First-principles data

[DFT (r2SCAN)] W₂NiP₄ (0001) (R3̄m, rhombohedral) (remark: on (0001), next to P): H₂S dissociated-state energy with the fragments next to each other (r2SCAN meta-GGA) = -1.75 eV
[DFT (r2SCAN)] MnPd₅Cd₄ (105) (P4/mmm, tetragonal) (remark: on (105), S next to Cd and Pd, H to Pd): H₂S dissociated-state energy with the fragments next to each other (r2SCAN meta-GGA) = -0.68 eV
[DFT (r2SCAN)] Mg₂Pt₃Bi (001) (P4/nmm, tetragonal) (remark: on (001), S next to Bi, H to Pt): H₂S dissociated-state energy with the fragments next to each other (r2SCAN meta-GGA) = -0.13 eV
[DFT (r2SCAN)] Co₂NiSb₃ (112̄0) (P6₃/mcm, hexagonal) (remark: on (11−20), S next to Co, H to Co and Sb): H₂S dissociated-state energy with the fragments next to each other (r2SCAN meta-GGA) = -0.99 eV
[DFT (r2SCAN)] Mg₅RhPd₅Pb (001) (P4/mmm, tetragonal) (remark: on (001), next to Pd): H₂S dissociated-state energy with the fragments next to each other (r2SCAN meta-GGA) = -0.71 eV